DFT results

Calculations on YbAu2 [I4/mmm, tetragonal] with r2SCAN yield a modulus of elasticity in shear of 31 GPa and a modulus of elasticity of 83 GPa.
Calculations on Er2SnC [P6_3/mmc, hexagonal] with r2SCAN yield a modulus of elasticity in shear of 59.6 GPa and a modulus of elasticity of 146 GPa.
With r2SCAN+rVV10, we obtain for Nb3B2 [P4/mbm, tetragonal] a modulus of elasticity in shear of 181 GPa and a modulus of elasticity of 437 GPa.
With r2SCAN+rVV10, we obtain for Th2Se3 [R-3m] a modulus of elasticity in shear of 15 GPa and a modulus of elasticity of 40 GPa.
With r2SCAN, we obtain for CdGa4Sb4S [R3m, rhombohedral] a modulus of elasticity in shear of 31 GPa and a modulus of elasticity of 78 GPa.
Calculations on Mg2Ti3O8 [P63mc] with r2SCAN+rVV10 yield a modulus of elasticity in shear of 70 GPa and a modulus of elasticity of 183 GPa.
Calculations on BaCa2P2 [P-3m1, trigonal] with r2SCAN+rVV10 yield a modulus of elasticity in shear of 25 GPa and a modulus of elasticity of 63 GPa.
With r2SCAN, we obtain for YZrNi2P2 [P6_3/mmc, hexagonal] a modulus of elasticity in shear of 87 GPa and a modulus of elasticity of 220 GPa.
Calculations on Ag4HgGe2S7 [Cc, monoclinic] with r2SCAN+rVV10 yield a modulus of elasticity in shear of 13 GPa and a modulus of elasticity of 37 GPa.
With r2SCAN+U, we obtain for LiMo2O4 [Imma] a modulus of elasticity in shear of 45 GPa and a modulus of elasticity of 115 GPa.
With r2SCAN, we obtain for Ca2Pd2Ge [C2/c, monoclinic] a modulus of elasticity in shear of 28 GPa and a modulus of elasticity of 73 GPa.
Calculations on K2TiTeS2 [Cmcm, orthorhombic] with r2SCAN+rVV10 yield a modulus of elasticity in shear of 15 GPa and a modulus of elasticity of 38 GPa.
Calculations on YAgTe2 [P-42_1m, tetragonal] with r2SCAN+rVV10 yield a modulus of elasticity in shear of 23 GPa and a modulus of elasticity of 59 GPa.
With r2SCAN, we obtain for NaAlSi2N4 [I-4, tetragonal] a modulus of elasticity in shear of 106 GPa and a modulus of elasticity of 271 GPa.
Calculations on Y2O2(O2) [C2/m] with r2SCAN+rVV10 yield a modulus of elasticity in shear of 45 GPa and a modulus of elasticity of 123 GPa.
With r2SCAN, we obtain for Ca3Co4Si4 [I-43m, cubic] a modulus of elasticity in shear of 62 GPa and a modulus of elasticity of 158 GPa.